At the DFT-LDA level, HfTiSn2S8 (C2/m) shows an energy of mixing from TiSnS4 and HfSnS4 in the Imma structure of 2.431 meV/atom.